Computed values

- fluorinated m-ZrO2(-111), F areal density 18.0 × 10¹⁴ cm⁻², reaction Zr* + 4 F* + 3 iPrOH(g) → Zr vacancy + ZrF(OiPr)3(g) + 3 HF(g) at a top Zr atom (originally bonded to 6 F; already out on the surface, 6.4 Å from its lattice site), surface: rebuilt, cell area: 1.33 nm²: RPBE//r2SCAN+rVV10 (remark: r2SCAN+rVV10 missed its lab check on which materials etch; the surface has many rebuilt forms, and lower ones may exist; the surface is metastable, as it has a lower form) overall reaction energy per atom removed 2.47 eV
- (110) face of alpha-PdCl2, reaction Pd* + 2 Cl* + THF(g) → Pd vacancy + PdCl2(THF)(g) at a top Pd atom (originally bonded to 4 Cl), 1.55 nm² supercell: r2SCAN+rVV10 (remark: not checked against measurements) overall reaction energy per atom removed 3.98 eV
- CoF2(110), reaction Co* + 2 F* + SiCl4(g) → Co vacancy + CoFCl(g) + SiFCl3(g) at a top Co atom (originally bonded to 5 F), 1.25 nm² supercell: RPBE//r2SCAN+rVV10 (remark: r2SCAN+rVV10 missed its lab check on which materials etch; its electronic state is in doubt) overall reaction energy per atom removed 1.02 eV
- Al2O3 (bulk) (R-3c), etch reaction 1/2 Al2O3(s) + 3 HCl(g) + NMe3(g) → AlCl3(NMe3)(g) + 1.5 H2O(g): HSE06-D3(BJ)//r2SCAN+rVV10 (remark: only r2SCAN+rVV10 has a lab check's verdict) overall reaction energy per atom removed -0.35 eV
- NiF2(110), reaction Ni* + 2 F* + 2 HNMe2(g) → Ni vacancy + Ni(NMe2)2(g) + 2 HF(g) at a top Ni atom (originally bonded to 5 F), 1.20 nm² supercell: rev-vdW-DF2//r2SCAN+rVV10 (remark: r2SCAN+rVV10 missed its lab check on which materials etch; its electronic state is in doubt) overall reaction energy per atom removed 3.97 eV
- CaO (bulk) (Fm-3m), etch reaction CaO(s) + 2 Hhfac(g) → Ca(hfac)2(g) + H2O(g): ωB97M-V//r2SCAN+rVV10 (remark: only r2SCAN+rVV10 has a lab check's verdict) overall reaction energy per atom removed -0.31 eV
- bulk CuBr (F-43m), etch reaction CuBr(s) + CO(g) → CuBr(CO)(g): RPBE//r2SCAN+rVV10 (remark: only r2SCAN+rVV10 has a lab check's verdict) overall reaction energy per atom removed -0.52 eV
- SnF4(001), reaction Sn* + 4 F* + 3 HBr(g) → Sn vacancy + SnFBr3(g) + 3 HF(g) at a top Sn atom (originally bonded to 6 F), 1.65 nm² supercell: ωB97M-V//r2SCAN+rVV10 (remark: r2SCAN+rVV10 missed its lab check on which materials etch) overall reaction energy per atom removed 2.56 eV
- GaF3(01-12) at its fivefold site, reaction Ga* + 3 F* + CH3SH(g) → Ga vacancy + GaF2(SCH3)(g) + HF(g) at a top Ga atom (originally bonded to 5 F), 2.01 nm² cell: rev-vdW-DF2//r2SCAN+rVV10 (remark: r2SCAN+rVV10 missed its lab check on which materials etch) overall reaction energy per atom removed 3.41 eV
- bulk Fe (Im-3m), etch reaction Fe(s) + 2 HCl(g) + 2 CO(g) → FeCl2(CO)2(g) + H2(g): RPBE//r2SCAN+rVV10 (remark: not checked against measurements) overall reaction energy per atom removed -0.90 eV
- YF3(010) with a single YF3 unit added, reaction Y* + 3 F* + 3 Sn(acac)2(g) → Y(acac)3(g) + 3 SnF(acac)(g) at the added Y atom (originally bonded to 6 F), 1.66 nm² supercell: rev-vdW-DF2//r2SCAN+rVV10 (remark: r2SCAN+rVV10 missed its lab check on which materials etch) overall reaction energy per atom removed 1.09 eV
- five-coordinate site of ScF3(100), reaction Sc* + 3 F* + 3 Zn(C2H5)2(g) → Sc vacancy + Sc(C2H5)3(g) + 3 ZnF(C2H5)(g) at a top Sc atom (originally bonded to 5 F), 1.62 nm² supercell: ωB97M-V//r2SCAN+rVV10 (remark: r2SCAN+rVV10 missed its lab check on which materials etch; includes a rearrangement of the surface; the vacancy's form may be peculiar to r2SCAN+rVV10) overall reaction energy per atom removed 9.64 eV
- amorphous-phase HfOF2, reaction Hf* + 4 F* + 3 HCOOH(g) → Hf vacancy + HfF(HCOO)3(g) + 3 HF(g) at a top Hf atom (originally bonded to 6 F), 1.39 nm² supercell: HSE06-D3(BJ)//r2SCAN+rVV10 (remark: r2SCAN+rVV10 missed its lab check on which materials etch; one site of one small amorphous model) overall reaction energy per atom removed 3.02 eV
- six-coordinate site of α-AlF3(01-12), reaction Al* + 3 F* + 3 HCl(g) → Al vacancy + AlCl3(g) + 3 HF(g) at a top Al atom (originally bonded to 6 F), 1.92 nm² supercell: RPBE//r2SCAN+rVV10 (remark: r2SCAN+rVV10 missed its lab check on which materials etch) overall reaction energy per atom removed 3.94 eV
- fluorinated rutile SnO2(110) (9.3 F/nm²), reaction Sn* + 4 F* + 2 HNMe2(g) → Sn vacancy + SnF2(NMe2)2(g) + 2 HF(g) at a top Sn atom (originally bonded to 5 O and 1 F), 1.29 nm² supercell: rev-vdW-DF2//r2SCAN+rVV10 (remark: r2SCAN+rVV10 missed its lab check on which materials etch; sensitive to the slab's thickness) overall reaction energy per atom removed 5.40 eV
- fluorinated β-Ga2O3(010) with 11.6×10¹⁴ F/cm², reaction Ga* + 3 F* + 3 Hacnac(g) → Ga vacancy + Ga(acnac)3(g) + 3 HF(g) (acnac = 4-iminopent-2-en-2-olate) at a top Ga atom (originally bonded to 3 F and 2 O), 1.37 nm² supercell: ωB97M-V//r2SCAN+rVV10 (remark: r2SCAN+rVV10 missed its lab check on which materials etch; the surface is metastable, as it has a lower form) overall reaction energy per atom removed 4.04 eV
- fluorinated In2O3(111) surface of the bixbyite phase at a F coverage of 3.4 nm⁻², reaction In* + 3 F* + NMe3(g) → In vacancy + InF3(NMe3)(g) at a top In atom (originally bonded to 3 O and 3 F), 1.78 nm² supercell: ωB97M-V//r2SCAN+rVV10 (remark: not checked against measurements) overall reaction energy per atom removed 4.91 eV
- LaF3(0001), reaction La* + 3 F* + NH3(g) → La vacancy + LaF2(NH2)(g) + HF(g) at a top La atom (originally bonded to 9 F), 1.33 nm² supercell: rev-vdW-DF2//r2SCAN+rVV10 (remark: r2SCAN+rVV10 missed its lab check on which materials etch) overall reaction energy per atom removed 6.85 eV
- five-coordinate site of FeF3(01-12), reaction Fe* + 3 F* + Al(CH3)3(g) → Fe vacancy + FeF2(CH3)(g) + AlF(CH3)2(g) at a top Fe atom (originally bonded to 5 F), 1.33 nm² supercell: ωB97M-V//r2SCAN+rVV10 (remark: r2SCAN+rVV10 missed its lab check on which materials etch) overall reaction energy per atom removed 3.90 eV
- CuCl (bulk) (F-43m), etch reaction CuCl(s) + iPrOH(g) → Cu(OiPr)(g) + HCl(g): HSE06-D3(BJ)//r2SCAN+rVV10 (remark: only r2SCAN+rVV10 has a lab check's verdict) overall reaction energy per atom removed 3.99 eV
- ZnF2(101), reaction Zn* + 2 F* + 2 Hacac(g) → Zn vacancy + Zn(acac)2(g) + 2 HF(g) at a top Zn atom (originally bonded to 5 F), 1.32 nm² cell: r2SCAN+rVV10 (remark: this method missed its lab check on which materials etch) overall reaction energy per atom removed 2.62 eV
- CuO (bulk) (P21/c), etch reaction CuO(s) + 2 HCl(g) + 2 NH3(g) → CuCl2(NH3)2(g) + H2O(g): RPBE//r2SCAN+rVV10 (remark: only r2SCAN+rVV10 has a lab check's verdict; r2SCAN+rVV10 distorts this crystal's cell) overall reaction energy per atom removed -1.98 eV
- bulk CoCl2 (R-3m), etch reaction CoCl2(s) + 2 N2H4(g) → CoCl2(N2H4)2(g): HSE06-D3(BJ)//r2SCAN+rVV10 (remark: only r2SCAN+rVV10 has a lab check's verdict; another spin state is close in energy) overall reaction energy per atom removed -0.15 eV
- CrF3 (bulk) (R-3c), etch reaction CrF3(s) + 2 Hhfac(g) → CrF(hfac)2(g) + 2 HF(g): r2SCAN+rVV10 overall reaction energy per atom removed 2.06 eV
- MgF2(110), reaction Mg* + 2 F* + 2 NH3(g) → Mg vacancy + Mg(NH2)2(g) + 2 HF(g) at a top Mg atom (originally bonded to 5 F), 1.58 nm² supercell: HSE06-D3(BJ)//r2SCAN+rVV10 (remark: r2SCAN+rVV10 missed its lab check on which materials etch) overall reaction energy per atom removed 8.51 eV
- fluorinated anatase TiO2(101), with 10.3 F per nm², reaction Ti* + 4 F* + 4 HNMe2(g) → Ti vacancy + Ti(NMe2)4(g) + 4 HF(g) at a top Ti atom (originally bonded to 4 O and 2 F), 1.16 nm² cell: rev-vdW-DF2//r2SCAN+rVV10 (remark: r2SCAN+rVV10 missed its lab check on which materials etch) overall reaction energy per atom removed 6.80 eV
- fluorinated bixbyite Y2O3(111), with 3.1 F per nm², reaction Y* + 3 F* + 2 SiH4(g) → Y vacancy + YH2F(g) + 2 SiH3F(g) at a top Y atom (originally bonded to 3 O and 3 F), 1.94 nm² cell: rev-vdW-DF2//r2SCAN+rVV10 (remark: r2SCAN+rVV10 missed its lab check on which materials etch) overall reaction energy per atom removed 10.49 eV
- AgCl (bulk) (Fm-3m), etch reaction AgCl(s) + CH3OH(g) → Ag(OCH3)(g) + HCl(g): RPBE//r2SCAN+rVV10 (remark: only r2SCAN+rVV10 has a lab check's verdict) overall reaction energy per atom removed 2.47 eV
- BaF2 (bulk) (Fm-3m), etch reaction BaF2(s) + HCOOH(g) → BaF(HCOO)(g) + HF(g): ωB97M-V//r2SCAN+rVV10 (remark: only r2SCAN+rVV10 has a lab check's verdict) overall reaction energy per atom removed 3.84 eV
- bulk ZrF4 (C2/c), etch reaction ZrF4(s) + 4 H2O(g) → Zr(OH)4(g) + 4 HF(g): rev-vdW-DF2//r2SCAN+rVV10 (remark: only r2SCAN+rVV10 has a lab check's verdict) overall reaction energy per atom removed 4.19 eV
- CdF2 (bulk) (Fm-3m), etch reaction CdF2(s) + Hacac(g) → CdF(acac)(g) + HF(g): rev-vdW-DF2//r2SCAN+rVV10 (remark: only r2SCAN+rVV10 has a lab check's verdict) overall reaction energy per atom removed 2.30 eV
- δ-ZnCl2(100), reaction Zn* + 2 Cl* + 2 HI(g) → Zn vacancy + ZnI2(g) + 2 HCl(g) at a top Zn atom (originally bonded to 4 Cl), 1.82 nm² cell: ωB97M-V//r2SCAN+rVV10 (remark: r2SCAN+rVV10 missed its lab check on which materials etch) overall reaction energy per atom removed 2.00 eV